DFT results

HSE06 run on strontium calcium tin telluride (SrCaSn2Te4) (P2/m) finished: hole effective mass m_h* harmonically averaged over directions = 0.300 m_0
PBEsol run on potassium sodium antimonide (K2NaSb) (F-43m) finished: hole effective mass m_h* harmonically averaged over directions = 0.301 m_0, G_H = 8.37 GPa, polycrystalline Young's modulus (Hill) = 21.45 GPa, C11 = 23.37 GPa, C12 = 12.82 GPa
BEEF-vdW run on Na2Bi2O2SSe (P4mm) finished: hole effective mass m_h* harmonically averaged over directions = 0.799 m_0
PBEsol run on zinc thorium nitride (ZnThN2) (Pmmn) finished: hole effective mass m_h* harmonically averaged over directions = 1.485 m_0, G_H = 47.54 GPa, polycrystalline Young's modulus (Hill) = 124.5 GPa, highest Γ-point phonon frequency of the simulation cell = 589.3 1/cm, VRH Poisson's ratio = 0.310, v_L (polycrystal) = 4.389 km/s
LDA run on Na2HgBr3Cl (Amm2) (remark: doubtful) finished: hole effective mass m_h* harmonically averaged over directions = 1.338 m_0
HSEsol run on Fr2Rb2Cu3AgTe4 (Cm) finished: hole effective mass m_h* harmonically averaged over directions = 0.234 m_0, FrRbAg2Te2–FrRbCu2Te2 mixing energy (P-3m1 endmembers as reference) = 8.350 meV per atom
rVV10 run on SnSiSSe3 (P3m1) finished: hole effective mass m_h* harmonically averaged over directions = 0.714 m_0, G_H = 20.17 GPa, polycrystalline Young's modulus (Hill) = 51.19 GPa, C11 = 114.1 GPa, C12 = 34.72 GPa
PBEsol run on Fr2Tl2IBr3 (Pm) (remark: doubtful) finished: hole effective mass m_h* harmonically averaged over directions = 1.048 m_0
PBEsol run on HfOsIrAl (F-43m) finished: hole effective mass m_h* harmonically averaged over directions = 0.111 m_0, G_H = 132.3 GPa, polycrystalline Young's modulus (Hill) = 337.1 GPa, C11 = 420.6 GPa, C12 = 162.0 GPa
rVV10 run on Ba3SrTe2Br4 (Pm) finished: hole effective mass m_h* harmonically averaged over directions = 0.794 m_0, G_H = 8.75 GPa, polycrystalline Young's modulus (Hill) = 22.79 GPa, highest Γ-point phonon frequency of the simulation cell = 137.3 1/cm, Sr2TeBr2–Ba2TeBr2 mixing energy (R-3m endmembers as reference) = 3.031 meV per atom, VRH Poisson's ratio = 0.302
r2SCAN run on CuAl2AsSe2 (I-4m2) finished: hole effective mass m_h* harmonically averaged over directions = 0.449 m_0
HLE17 run on magnesium mercury selenide (Mg3Hg2Se5) (R3m) finished: hole effective mass m_h* harmonically averaged over directions = 0.355 m_0
PBEsol run on Tl2NaRhF6 (Fm-3m) (remark: doubtful) finished: hole effective mass m_h* harmonically averaged over directions = 7.763 m_0
PBEsol run on zinc cadmium mercury sulfide (ZnCdHg2S4) (I-4) finished: hole effective mass m_h* harmonically averaged over directions = 0.138 m_0, G_H = 20.09 GPa, polycrystalline Young's modulus (Hill) = 54.63 GPa, highest Γ-point phonon frequency of the simulation cell = 300.9 1/cm, CdHgS2–ZnHgS2 mixing energy (I-42d endmembers as reference) = 2.370 meV per atom, VRH Poisson's ratio = 0.359
PBEsol run on Ca3CdO4 (Pm-3m) (remark: doubtful) finished: hole effective mass m_h* harmonically averaged over directions = 0.825 m_0
PBEsol run on CsRbCd2P2 (P4mm) finished: hole effective mass m_h* harmonically averaged over directions = 0.454 m_0, G_H = 15.69 GPa, polycrystalline Young's modulus (Hill) = 38.69 GPa, C11 = 65.69 GPa, C12 = 12.40 GPa
PBEsol run on YSc5WO12 (P1) (remark: doubtful) finished: hole effective mass m_h* harmonically averaged over directions = 1.249 m_0
r2SCAN run on Ba2SrAl2MoO9 (P-3m1) finished: hole effective mass m_h* harmonically averaged over directions = 1.170 m_0, highest Γ-point phonon frequency of the simulation cell = 776.6 1/cm, Sr3Al2MoO9–Ba3Al2MoO9 mixing energy (P-3m1 endmembers as reference) = 6.576 meV per atom
TASK run on BSi2P (I-42d) finished: hole effective mass m_h* harmonically averaged over directions = 0.269 m_0
r2SCAN run on MgCdHgZnO4 (Cm) (remark: doubtful: the gap is so narrow that the bands may be inverted) finished: hole effective mass m_h* harmonically averaged over directions = 0.244 m_0
r²SCAN-L run on KGeSb (P6_3mc) finished: hole effective mass m_h* harmonically averaged over directions = 0.314 m_0
revTPSS run on barium palladium hydride (BaPdH6) (R-3m) finished: hole effective mass m_h* harmonically averaged over directions = 0.508 m_0
r2SCAN run on Rb2ZrClI5 (I4mm) (remark: doubtful) finished: hole effective mass m_h* harmonically averaged over directions = 0.757 m_0
TASK run on MgZn2SeTe2 (P3m1) finished: hole effective mass m_h* harmonically averaged over directions = 0.343 m_0
LDA run on Mg4TeSe3 (P-43m) finished: hole effective mass m_h* harmonically averaged over directions = 0.452 m_0, G_H = 14.60 GPa, polycrystalline Young's modulus (Hill) = 39.75 GPa, highest Γ-point phonon frequency of the simulation cell = 318.9 1/cm, MgTe–MgSe mixing energy (F-43m endmembers as reference) = 14.87 meV per atom, VRH Poisson's ratio = 0.361
PBEsol run on RbFeO6Cl (P312) (remark: doubtful: the gap is so narrow that the bands may be inverted) finished: hole effective mass m_h* harmonically averaged over directions = 1.083 m_0
r2SCAN run on titanium tin platinum selenide (TiSnPtSe6) (Cm) finished: hole effective mass m_h* harmonically averaged over directions = 0.444 m_0
PBEsol run on sodium lanthanum tantalum sulfide (NaLa2TaS6) (R3) finished: hole effective mass m_h* harmonically averaged over directions = 0.651 m_0, G_H = 14.27 GPa, polycrystalline Young's modulus (Hill) = 37.85 GPa, C11 = 77.75 GPa, C12 = 50.77 GPa, C13 = 22.94 GPa
HISS run on cesium potassium beryllium arsenide (Cs2K2BeAs2) (R-3m) finished: hole effective mass m_h* harmonically averaged over directions = 1.461 m_0, G_H = 3.96 GPa, polycrystalline Young's modulus (Hill) = 10.92 GPa, C11 = 25.30 GPa, C12 = 9.86 GPa, C13 = 8.14 GPa
r2SCAN run on Cs3SbF6 (R3) (remark: doubtful) finished: hole effective mass m_h* harmonically averaged over directions = 4.641 m_0
r²SCAN+D4 run on Rb2TeSOF4 (Cm) (remark: doubtful) finished: hole effective mass m_h* harmonically averaged over directions = 7.145 m_0
r2SCAN run on calcium tin oxide (CaSn3O4) (P-62c) finished: hole effective mass m_h* harmonically averaged over directions = 1.501 m_0